Calculated properties

* titanium aluminide (TiAl) [#123], free-standing [100] nanowire (d = 0.56 nm), Al3Ti3 repeat unit of 6 atoms, indices of the 4-atom cell: RPBE on rescaled r2SCAN geometries (remark: this method missed its lab check on elements' work functions) electron work function 3.54 eV